H⁻ + SnH(PH3)⁺ ion-pair channel of gas-phase SnH2(PH3) under electron impact by ωB97M-V//ωB97X-D3(BJ) (remark: not checked against measurements) → thermodynamic threshold (T = 0 K) 8.31 eV